Simulation summary

We ran GGA-PBEsol on SnSi2O6 [C2] (+0.8% biaxial strain in the (001) plane) and found that its strain energy is 0.061 meV per atom and its ⟨σ<sub>∥</sub>⟩ (tension positive) is 0.432 GPa.

When a sheet of PbHfNP (-1.5% biaxial strain in its plane) is calculated with GGA-PBE (remark: doubtful), the strain energy is 0.699 meV per atom.

When rhombohedral Co1 O6 Ru1 V2 [R3] (+2% biaxial strain in (0001), no Poisson relaxation) is calculated with GGA-PBEsol (remark: doubtful), the strain energy is 11.36 meV per atom and the ⟨σ<sub>∥</sub>⟩ (tension positive) is 9.522 GPa.

When CdZnW2O8 [P2] (+1.6% biaxial strain in the (100) plane) is calculated with GGA-PBEsol, the strain energy is 3.562 meV per atom and the ⟨σ<sub>∥</sub>⟩ (tension positive) is 3.198 GPa.

When In5P4Sb [R3m] (+2% biaxial strain in the (11-20) plane) is calculated with PET-OMat-S (machine-learned potential), the strain energy is 7.203 meV per atom and the ⟨σ<sub>∥</sub>⟩ (tension positive) is 1.963 GPa.

We ran r²SCAN+D3(BJ) on cubic Br4 Ge1 [P-43m] (biaxially strained by +1.5% in the (001) plane) and found that its strain energy is 0.358 meV per atom and its ⟨σ<sub>∥</sub>⟩ (tension positive) is 0.149 GPa.

When Hf2SSe3 [P3m1] (-1.5% biaxial strain in the (0001) plane, other dimensions held) is calculated with optB88-vdW, the strain energy is 5.399 meV per atom and the ⟨σ<sub>∥</sub>⟩ (tension positive) is -2.399 GPa.

When a two-dimensional crystal of Mo1 Te4 W1 (in-plane uniaxial ε = +1.5%, ⊥ shortest lattice translation, other dimensions kept constant) is calculated with GGA-PBEsol, the strain energy is 2.252 meV per atom and the 2D uniaxial stress σ (positive in tension) is 1.341 N/m.